Calculated properties

- tetragonal Au in I4/mmm: PBEsol elastic constant C44 43.85 GPa
- Nb6FeRu in Pm-3: PET-OMat-S (machine-learned potential) (remark: without LO-TO splitting) highest zone-center phonon frequency 294 cm-1
- rhombohedral Hf2Nb2WC5 in R3m, at a pressure of 3 GPa: r²SCAN density of states within about 0.4 eV of the Fermi level 0.274 states/eV per atom
- rhombohedral InGeP in R3m: BLYP (remark: doubtful: it includes the strain energy of another functional's geometry) energy relative to the P63mc structure -26.34 meV/atom
- monoclinic La2IrRu2Ni in C2/m: optPBE-vdW volume 19 Å³/atom
- tetragonal Au8Ag in I4/mmm, uniaxially strained by +0.5% along [110]: EAM (force field) volume 17 Å³/atom
- tetragonal Pu2InSi in P4/mmm: BEEF-vdW (remark: not the ground state) net magnetic moment 0.0 μB/atom
- orthorhombic TaPd3Rh5 in Imm2: r2SCAN+rVV10 density of states within about 0.2 eV of the Fermi level 1.006 states/eV per atom